compound	symmetry	experiment	functional	remark	formation energy from the elements [eV atom⁻¹]
VRhCoNi	Pmmm	-	DFT (r2SCAN)	doubtful: it includes the strain energy of another functional's geometry	-0.23
CdTiTeO$_{6}$	#163	-	DFT (PBEsol)	-	-1.82
ordered Cd$_{0.2}$Hg$_{0.2}$Zn$_{0.6}$S	#160	-	MACE-MPA-0 (machine-learned potential)	-	-0.61
ordered HgSe$_{0.75}$S$_{0.25}$	#8	-	rev-vdW-DF2	-	-0.12
TiMoReS$_{6}$	#8	-	hybrid DFT (HSE06)	doubtful: it includes the strain energy of another functional's geometry	-0.94
TiNiCu$_{2}$	#216	-	hybrid DFT (HSE06)	-	-0.08
C16H22Br6F2As2Sn	P-1	-	PET-MAD-S 1.6+D3(BJ) (machine-learned potential)	-	-0.28
Fe$_{2}$Co$_{4}$AlZn	#129	-	DFT (r2SCAN)	-	-0.24
Ga6P4SbAs	C222	-	PBEsol+D3(BJ)	doubtful: it includes the strain energy of another functional's geometry	-0.26
ordered BeZn$_{0.5}$Hg$_{2.5}$S$_{4}$	#5	-	DFT (r2SCAN)	-	-0.52
RuIr$_{4}$Si$_{5}$	#65	-	DFT (PBEsol)	-	-0.47
ordered Ge$_{0.2}$Sn$_{0.8}$S$_{1.4}$Se$_{0.6}$	#156	-	hybrid DFT (HSE06)	doubtful: it includes the strain energy of another functional's geometry	-0.33
TiMn$_{2}$S$_{6}$	#164	-	hybrid DFT (HSE06)	doubtful: it includes the strain energy of another functional's geometry	-0.81
2H-WTe2	P63/mmc	WTe2 (Pmn21): formation enthalpy -38 kJ/mol (single crystal, 298.15 K, fluorine combustion calorimetry)	rev-vdW-DF2	-	-0.05
CdSc$_{2}$HfO$_{6}$	#187	-	r2SCAN+rVV10	doubtful: it includes the strain energy of another functional's geometry	-3.05
Cu$_{2}$AuSn	#123	-	MACE-MPA-0 (machine-learned potential)	-	0.00